First-principles data

Formula, Space group, Theory, Computed energy gap [eV]
barium strontium tin oxide (BaSrSn4O6), Amm2, PBEsol, 0.46
scandium bismuth selenide (Sc4BiSe3), Cmmm, HSE06, 0.00